Simulation summary

RPBE//r2SCAN+rVV10 predicts that the etch step *WOF2 + *F → WOF3(g) (the W is an adatom, and takes F from the terrace) on W(110) with a terrace F coverage of 3.5 nm⁻² (1.13 nm² cell) (remark: not checked against measurements) has an energy change of the surface reaction up to the adsorbed products, without desorption of -0.17 eV and an energy change to the adsorbed product in its lowest-energy binding mode found of -0.40 eV.
rev-vdW-DF2 predicts that AlH2(Me-amd)* decomposition to AlH2* and Me-amd* on Ru(0001) (Me-amd: N,N'-dimethylacetamidinate) (remark: this method puts whole depositions too far uphill) has a ΔE of reaction with adsorbates at infinite separation of 0.30 eV.
RPBE//r2SCAN+rVV10 gives the reaction Ta(NtBu)(NMe2)3 → Ta(NMe2)3* + NtBu* (Ta(NtBu)(NMe2)3 = (tert-butylimido)tris(dimethylamido)tantalum) on clean Mo(110) surface (1.12 nm² cell) (remark: not checked against measurements) an energy of the adsorbed products relative to the separated reactants, with surface annealing of -0.77 eV.
ωB97M-V//r2SCAN+rVV10 gives the reaction O-H* + SiH3Me → O-SiH2Me* + H2 (SiH3Me = methylsilane) on amorphous SiO2 surface bearing 4.1 OH groups per nm² (1.45 nm² cell) (remark: not checked against measurements; one patch of a glass that a learned potential made; the slab has a lower form) a reaction energy with the products still adsorbed, referenced to the separated reactants of -1.18 eV, a ΔE_rxn (separated reactants → separated products) of -1.13 eV and a product desorption energy of 0.05 eV.
RPBE//rev-vdW-DF2 predicts that the reaction Ir(Me-amd)(CO)2* + O* → Ir(Me-amd)(CO)* + CO2* on Ir(111) (Me-amd: N,N'-dimethylacetamidinate) (remark: this method puts whole depositions too far uphill) has a ΔE of reaction with adsorbates at infinite separation of 0.47 eV.
rev-vdW-DF2 gives the reaction Rh(C2H4)(Cp)* → Rh(Cp)* + C2H4* on Rh(211) (remark: this method puts whole depositions too far uphill) a ΔE of reaction with adsorbates at infinite separation of -0.78 eV.
r2SCAN+rVV10//rev-vdW-DF2 gives the formation of SiHI2* and an adsorbed iodine atom from SiHI3* on silicon-terminated C49-type TiSi2(021) (Miller indices for a < c < b) (remark: not checked against measurements; the surface itself rearranges) a ΔE of reaction with adsorbates at infinite separation of -1.88 eV.
ωB97M-V//r2SCAN+rVV10 with a CCSD(T) cluster correction predicts that the reaction SiHSiH3(g) + H* → SiH2(SiH3)* (insertion in a surface bond) at a surface Si atom on H-covered Si(111) (1.15 nm² cell) (remark: not checked against measurements; a structure isn't fully relaxed) has a reaction energy relative to the separated reactants of -2.88 eV.